Calculated properties

- IGZO in P2/m, Zn–vacancy defect pair (Zn$_{Ga}$–v$_{O}$), no cation disorder, O site with first shell of 2 Ga + 2 Zn at mean distance 1.99 Å, net spin moment 1 μB in charge state 0 and 0 μB in charge state -1: DD-r²SCAN + one-dimensional multiphonon theory with HSE06 coupling (remark: one charge is never the lowest (negative U); such values missed their lab check badly, and real capture can be far faster) electron capture cross section by direct multiphonon emission at 300 K for the defect in charge state 0 3.6e-14 cm²
- β-silicon nitride in P6$_{3}$/m, C–H defect pair (C$_{Si}$–H$_{i}$), net magnetization 1 μB (q = -2), 0 μB (q = -3), metastable geometry for q = -3: r²SCAN + one-dimensional multiphonon theory with HSE06 coupling (remark: it has rearranged away from the named sites; one charge is never the lowest (negative U); the carrier changes its orbital on the way; the repulsion is overstated; such values missed their lab check badly, and real capture can be far faster) electron capture cross section by direct multiphonon emission at 300 K for the defect in charge state -2 2.6e-20 cm²
- monoclinic hafnia, interstitial Ir (Ir$_{i}$), N↑ − N↓ equivalent to 0 μB at q = +1 and 1 μB at q = 0: r²SCAN + one-dimensional multiphonon theory with HSE06 coupling (remark: one charge is never the lowest (negative U); from an extrapolated curve; near or past the s-wave limit, so it only shows fast capture; such values missed their lab check badly, and real capture can be far faster) electron capture cross section by direct multiphonon emission at 300 K for the defect in charge state +1 3.6e-15 cm²
- wurtzite gallium nitride, Sn–vacancy defect pair (Sn$_{Ga}$–v$_{Ga}$), N↑ − N↓ equivalent to 3 μB at q = +1 and 2 μB at q = 0: DD-r²SCAN + one-dimensional multiphonon theory with HSE06 coupling (remark: the spin is unsure; from an extrapolated curve; depends on where the coupling is taken; such values missed their lab check badly, and real capture can be far faster) direct MPE hole capture cross section at 300 K (initial charge 0) 4.2e-16 cm²
- 4H-silicon carbide in P6$_{3}$mc, C self-interstitial (C$_{i}$), net magnetization 2 μB (q = 0), 1 μB (q = -1), metastable geometry for q = 0: HISS + one-dimensional multiphonon theory with HSE06 coupling (remark: such values missed their lab check badly, and real capture can be far faster) electron capture cross section by direct multiphonon emission at 300 K for the defect in charge state 0 1.2e-14 cm²
- diamond cubic silicon, interstitial Sc (Sc$_{i}$), N↑ − N↓ equivalent to 1 μB at q = +2 and 2 μB at q = +1: HSE06 + one-dimensional multiphonon theory (remark: the spin is unsure; from an extrapolated curve; other routes probably dominate; such values missed their lab check badly, and real capture can be far faster) electron capture cross section by direct multiphonon emission at 300 K for the defect in charge state +2 8.5e-23 cm², electron capture cross section by direct multiphonon emission at 150 K for the defect in charge state +2 1.7e-24 cm², electron capture cross section by direct multiphonon emission at 450 K for the defect in charge state +2 2.4e-21 cm², electron capture coefficient C$_{n}$ at 300 K by direct multiphonon capture, initial charge state +2 1.8e-15 cm³/s, activation energy of the electron capture cross-section near 300 K, charge state +2 0.19 eV